{"formula": "ordered In0.2Sc0.2Al0.6N", "sg": "R3m, no. 160", "xc": "HSE06 hybrid DFT", "computed bandgap energy [eV]": 2.74}
{"formula": "CuC2NH2Br", "sg": "P-1, no. 2", "case": "(010) in-plane biaxial strain of -2.4%", "xc": "rVV10", "computed bandgap energy [eV]": 0.88}